First-principles data

Formula, Symmetry, Theory, Result
Ce2Co3Ge5, Ibam, DFT-r2SCAN, Ge 4s PDOS per atom integrated over occupied states 1.3; barycentre of the filled part of the Ge 4s band referenced to the Fermi energy -8.84 eV; Ge 4p PDOS per atom integrated over occupied states 2.7; barycentre of the filled part of the Ge 4p band referenced to the Fermi energy -3.34 eV
HfCrC, P-62m, DFT-r2SCAN, bulk resistivity times mean free path along the axis where the product is largest 61.4 ×10⁻¹⁶ Ω m²; spin polarization of the current -34 %
ScHfRh, "P4/nmm, No. 129", DFT-r2SCAN, Sc–Rh nearest-neighbor distance 2.80 Å; Hf–Rh nearest-neighbor distance 2.81 Å
Nd2Zn6Ge3, P-62m, DFT-r2SCAN, mean Bader effective charge QB of Nd 1.47 e; mean Bader effective charge QB of Zn 0.03 e; mean Bader effective charge QB of Ge -1.03 e
RhPt2Au, "P4/mmm, No. 123", DFT-r2SCAN, density of electronic states at εF 0.78 per eV per atom
TiPN3, C2/c, DFT-r2SCAN, rate of change of the band gap with pressure 4.9 meV/GPa; calculated volumetric deformation potential of the energy gap -1.13 eV; modulus of hydrostatic compression 231 GPa
Rb2Mg2SeS2, C2/m, r2SCAN+rVV10, atomic volume 28.5 Å^3/atom
Mg2Rh3Ga, "P-3m1, No. 164", DFT-r2SCAN, imaginary part of the dielectric constant due to interband transitions at 3 eV 10; imaginary part of the dielectric constant due to interband transitions at 5 eV 5.4